First-principles data

[r2SCAN] N-site-doped AlN (P63mc, [Te]/([Te]+[N]) = 6.25%, N_Te = 3.0×10²¹ cm⁻³), neutral dopants on a regular lattice, r2SCAN cell of the dopant-free crystal, SOC off (remark: not checked against measurements; the structure may be peculiar to so small a cell): ΔE_VBM (doped minus undoped, host cores aligned) = 0.456 eV, Bloch character retained by the valence band edge = 58 %, VBM weight on Te = 30 %, E_v(minority spin) − E_v(majority spin) = 0.019 eV
[r2SCAN] α-Ga2O3 (R-3c) with Ti on 3.12% of the Ga sites (1.3×10²¹ cm⁻³), periodic array of neutral dopants, at the undoped r2SCAN lattice, site symmetry 1, no spin-orbit coupling (remark: not checked against measurements; another form is close in energy, and other methods may prefer it; dopant states pin the Fermi level, so the carrier count is an estimate): ΔE_VBM (doped minus undoped, host cores aligned) = -0.021 eV, Bloch character retained by the valence band edge = 97 %, VBM weight on Ti = 0.2 %, E_v(minority spin) − E_v(majority spin) = 0.003 eV, shift of the conduction band minimum on doping, referenced to the host atomic cores = 0.100 eV, fraction of spectral weight preserved at the conduction band edge = 97 %
[TASK on r2SCAN geometries] cubic BN (F-43m) with Ge at 3.12% of the N positions and a dopant density of 2.7 × 10²¹ /cm³, neutral dopant in a 3m configuration, repeated periodically, cell clamped at the dopant-free r2SCAN lattice, SO coupling ignored (remark: not checked against measurements; another form is close in energy, and other methods may prefer it): ΔE_VBM (doped minus undoped, host cores aligned) = -0.409 eV, Bloch character retained by the valence band edge = 72 %, VBM weight on Ge = 3.4 %, E_v(minority spin) − E_v(majority spin) = 0.062 eV, shift of the conduction band minimum on doping, referenced to the host atomic cores = 0.024 eV, fraction of spectral weight preserved at the conduction band edge = 95 %
[LAK on r2SCAN+rVV10 geometries] technetium-doped 2H-WSe2 (P63/mmc) at a doping level of 6.7×10²⁰ atoms/cm³ (4.17% W-site substitution), bulk vdW solid, neutral dopant array, undoped-host lattice parameters from r2SCAN+rVV10, site point group mm2, SOC off (remark: not checked against measurements; another form is close in energy, and other methods may prefer it): ΔE_VBM (doped minus undoped, host cores aligned) = -0.045 eV, Bloch character retained by the valence band edge = 92 %, VBM weight on Tc = 5.7 %, E_v(minority spin) − E_v(majority spin) = 0.057 eV, shift of the conduction band minimum on doping, referenced to the host atomic cores = -0.020 eV, fraction of spectral weight preserved at the conduction band edge = 85 %
[r2SCAN] AlN (P63mc) with S on 1.39% of the N sites (6.7×10²⁰ cm⁻³), periodic array of neutral dopants, at the undoped r2SCAN lattice, site symmetry m, no spin-orbit coupling (remark: not checked against measurements): ΔE_VBM (doped minus undoped, host cores aligned) = -0.015 eV, Bloch character retained by the valence band edge = 98 %, VBM weight on S = 1.5 %, E_v(minority spin) − E_v(majority spin) = 0.008 eV, shift of the conduction band minimum on doping, referenced to the host atomic cores = 0.038 eV, fraction of spectral weight preserved at the conduction band edge = 84 %
[LAK on r2SCAN geometries] Ga-site-doped GaN (P63mc, [B]/([B]+[Ga]) = 2.78%, N_B = 1.2×10²¹ cm⁻³), neutral dopants on a regular lattice, r2SCAN cell of the dopant-free crystal, SOC off (remark: not checked against measurements): ΔE_VBM (doped minus undoped, host cores aligned) = 0.021 eV, Bloch character retained by the valence band edge = 96 %, VBM weight on B = 0.1 %, shift of the conduction band minimum on doping, referenced to the host atomic cores = -0.045 eV, fraction of spectral weight preserved at the conduction band edge = 98 %, boron character of the conduction band edge = 1.0 %
[LAK on r2SCAN geometries] GaAlAs2 in the P-4m2 structure with 3.12% substitution of As by C (6.8×10²⁰ cm⁻³), ordered alloy, periodic dopants in charge state q = 0, undoped lattice parameters from r2SCAN, w/o SOC (remark: not checked against measurements): ΔE_VBM (doped minus undoped, host cores aligned) = 0.053 eV, Bloch character retained by the valence band edge = 98 %, VBM weight on C = 1.9 %, shift of the conduction band minimum on doping, referenced to the host atomic cores = 0.012 eV, fraction of spectral weight preserved at the conduction band edge = 98 %, carbon character of the conduction band edge = 1.5 %
[LAK on r2SCAN geometries] ZnTe (F-43m) at a substitutional Ga doping level of 2.8×10²⁰ cm⁻³ (Zn-site dopant fraction x = 1.56%), neutral dopants in a periodic supercell, lattice constants fixed at the undoped r2SCAN+rVV10 values, without SOC (remark: not checked against measurements): ΔE_VBM (doped minus undoped, host cores aligned) = -0.005 eV, Bloch character retained by the valence band edge = 100 %, VBM weight on Ga = 0.1 %, E_v(minority spin) − E_v(majority spin) = 0.005 eV
[HSE06 on r2SCAN geometries] 2H-CdSe (P6₃mc) doped with In at 6.25% of the Cd sites (1.1×10²¹ In per cm³), neutral dopants in a periodic supercell, lattice constants fixed at the undoped r2SCAN+rVV10 values, without SOC (remark: not checked against measurements): ΔE_VBM (doped minus undoped, host cores aligned) = -0.051 eV, Bloch character retained by the valence band edge = 93 %, VBM weight on In = 0.2 %, shift of the conduction band minimum on doping, referenced to the host atomic cores = -0.341 eV, fraction of spectral weight preserved at the conduction band edge = 89 %, indium character of the conduction band edge = 15 %